Computed values

We ran MACE-MPA-0 (machine-learned potential) on monoclinic Hg2CdTe3 in C2, no. 5 (ε_[100] = -1.5%, uniaxial) and found that its energy relative to the unstrained cell is 0.600 meV/atom and its uniaxial stress, positive in tension is -0.368 GPa.

When orthorhombic Ga2InAs2Sb in Imm2, no. 44 (+1% equibiaxial strain in (001)) is calculated with PET-OMat-S (machine-learned potential), the energy relative to the unstrained cell is 1.238 meV/atom and the mean in-plane stress, positive in tension is 0.745 GPa.

When trigonal ordered Mg0.5Zn0.5O in P3m1, no. 156 (+2.4% equibiaxial strain in (0001)) is calculated with PBE+D3(BJ), the energy relative to the unstrained cell is 7.482 meV/atom and the mean in-plane stress, positive in tension is 3.987 GPa.

When tetragonal VIrSr2O6 in I4/m, no. 87 (under biaxial strain of +3% in the (110) plane, other dimensions fixed) is calculated with r2SCAN meta-GGA, the energy relative to the unstrained cell is 26.88 meV/atom and the mean in-plane stress, positive in tension is 11.58 GPa.

We ran SevenNet-0 (machine-learned potential) on trigonal ordered InAg2Cl2.5Br0.5 in P3m1, no. 156 (+1% equibiaxial strain in (10-10)) and found that its energy relative to the unstrained cell is 0.364 meV/atom and its mean in-plane stress, positive in tension is 0.188 GPa.

We ran SevenNet-0 (machine-learned potential) on tetragonal HfGeSi2O8 in I-4m2, no. 119 (+2% equibiaxial strain in (110)) and found that its energy relative to the unstrained cell is 7.818 meV/atom and its mean in-plane stress, positive in tension is 5.944 GPa.

When InScN2 in P3m1 (+2% uniaxial strain along [1-100], other dimensions held) is calculated with rev-vdW-DF2, the energy relative to the unstrained cell is 3.977 meV/atom and the uniaxial stress, positive in tension is 4.148 GPa.

We ran rigid-ion Morse (force field) on orthorhombic ordered Ba0.5Sr0.5TiO3 in Imm2, no. 44 (+3.6% equibiaxial strain in (010)) (remark: doubtful) and found that its energy relative to the unstrained cell is 20.67 meV/atom and its mean in-plane stress, positive in tension is 7.052 GPa.

When monoclinic ordered AlTa0.5Nb0.5O4 in Cm, no. 8 (-1.2% equibiaxial strain in (010)) is calculated with GGA-PBE, the energy relative to the unstrained cell is 4.150 meV/atom and the mean in-plane stress, positive in tension is -4.483 GPa.

We ran GGA-PBEsol on Hg2SSe in P-4m2 (-0.5% uniaxial strain along [001]) and found that its energy relative to the unstrained cell is 0.053 meV/atom and its uniaxial stress, positive in tension is -0.104 GPa.

We ran PET-MAD-S 1.6 (machine-learned potential) on orthorhombic Al3CuNiCo in Amm2, no. 38 (+4.5% shear, axes [100] and [001]) and found that its energy relative to the unstrained cell is 9.720 meV/atom and its shear stress is 5.796 GPa.

We ran GGA-PBEsol on orthorhombic PtTiSi in Pnma, no. 62 (-1% equibiaxial strain in (010)) and found that its energy relative to the unstrained cell is 3.079 meV/atom and its mean in-plane stress, positive in tension is -3.434 GPa.

When tetragonal Sn2PbBaO6 in P4/mmm, no. 123 (ε_[100] = -0.5%, uniaxial) is calculated with SevenNet-l3i5 (machine-learned potential), the energy relative to the unstrained cell is 0.243 meV/atom and the uniaxial stress, positive in tension is -1.097 GPa.

When monoclinic silica (SiO2) in C2, no. 5 (+2.4% shear, axes [100] and [010]) is calculated with SevenNet-0 (machine-learned potential), the energy relative to the unstrained cell is 0.468 meV/atom and the shear stress is 0.362 GPa.

We ran GGA-PBE on monoclinic ordered Ge0.25Si0.75 in C2/m, no. 12 (ε_[100] = -0.75%, uniaxial) and found that its energy relative to the unstrained cell is 0.613 meV/atom and its uniaxial stress, positive in tension is -1.214 GPa.

When tetragonal gallium phosphate (GaPO4) in I-4, no. 82 (ε_[110] = +1.2%, uniaxial) is calculated with MACE-MPA-0 (machine-learned potential), the energy relative to the unstrained cell is 0.258 meV/atom and the uniaxial stress, positive in tension is 0.428 GPa.

We ran GGA-PBEsol on a sheet of In6TeS5 (+1.5% uniaxial strain along a shortest lattice vector) and found that its energy relative to the unstrained cell is 0.937 meV/atom and its uniaxial stress, positive in tension is 0.803 N/m.

We ran GGA-PBEsol on rhombohedral ordered MgGe0.5Si0.5O3 in R3, no. 146 (-1% equibiaxial strain in (0001)) and found that its energy relative to the unstrained cell is 2.970 meV/atom and its mean in-plane stress, positive in tension is -5.093 GPa.

When Cu4Zn4AsP3 in P-43m (-3% biaxial strain in the (001) plane) is calculated with DFT-LDA (remark: doubtful), the energy relative to the unstrained cell is 8.333 meV/atom.

When Ba2ZnTeO6 in Fm-3m (+2% biaxial strain in the (001) plane) is calculated with GGA-PBE, the energy relative to the unstrained cell is 3.447 meV/atom and the mean in-plane stress, positive in tension is 1.790 GPa.

When a 2D slab of NaSbSeTe (uniaxially strained by +1.2% along a shortest lattice vector) is calculated with SevenNet-l3i5 (machine-learned potential), the energy relative to the unstrained cell is 0.456 meV/atom and the uniaxial stress, positive in tension is 0.520 N/m.

When tetragonal ordered Hf0.5Zr0.5O2 in I4_1/a, no. 88 (ε_[001] = +1%, uniaxial) is calculated with SevenNet-l3i5 (machine-learned potential), the energy relative to the unstrained cell is 0.822 meV/atom and the uniaxial stress, positive in tension is 2.246 GPa.

When Si2GeSn in P3m1 (+1.2% biaxial strain in the (10-10) plane) is calculated with GFN1-xTB (tight binding), the energy relative to the unstrained cell is 2.642 meV/atom and the mean in-plane stress, positive in tension is 1.370 GPa.

When rhombohedral ordered TiTa0.5Nb0.5N2 in R3m, no. 160 (-0.8% equibiaxial strain in (0001)) is calculated with PET-OMAD-S (machine-learned potential), the energy relative to the unstrained cell is 1.498 meV/atom and the mean in-plane stress, positive in tension is -3.093 GPa.

When Ba3SrBi2 in Immm (+1.5% biaxial strain in the (010) plane) is calculated with PET-OMat-S (machine-learned potential), the energy relative to the unstrained cell is 2.756 meV/atom and the mean in-plane stress, positive in tension is 0.635 GPa.

When tetragonal ordered Cd0.5Zn0.5Te in P-4m2, no. 115 (ε_[100] = -0.5%, uniaxial) is calculated with GGA-PBE, the energy relative to the unstrained cell is 0.068 meV/atom and the uniaxial stress, positive in tension is -0.185 GPa.

When beta1-divanadium hydride (+3% equibiaxial strain in (001)) is calculated with PET-OMAD-S (machine-learned potential), the energy relative to the unstrained cell is 11.97 meV/atom and the mean in-plane stress, positive in tension is 6.954 GPa.

We ran TPSS on AlBN2 in R3m (+2% biaxial strain in the (0001) plane) and found that its energy relative to the unstrained cell is 10.90 meV/atom and its mean in-plane stress, positive in tension is 10.41 GPa.

We ran DFT-LDA on a 2D slab of hafnium diselenide (HfSe2) (uniaxial strain of +2.4% in the sheet plane, transverse to the shortest primitive vector) and found that its energy relative to the unstrained cell is 4.825 meV/atom and its uniaxial stress, positive in tension is 1.684 N/m.

We ran MACE-MPA-0 (machine-learned potential) on monoclinic Mn3SSe2 in C2/m, no. 12 (+3% equibiaxial strain in (010)) and found that its energy relative to the unstrained cell is 10.70 meV/atom and its mean in-plane stress, positive in tension is 2.962 GPa.

We ran PET-OMat-S+D3(BJ) (machine-learned potential) on orthorhombic BiSbSe3 in Pnma, no. 62 (ε_[010] = -3%, uniaxial) and found that its energy relative to the unstrained cell is 4.093 meV/atom and its uniaxial stress, positive in tension is -1.658 GPa.

We ran GGA-PBE on LiPF6 in R-3 (+2% biaxial strain in the (0001) plane) and found that its energy relative to the unstrained cell is 0.475 meV/atom and its mean in-plane stress, positive in tension is 0.516 GPa.